DFT results

K2Cu2ThS4 (space group No. 12) / r2SCAN (remark: no self-trapped carrier was found) / STH binding energy 0.00 eV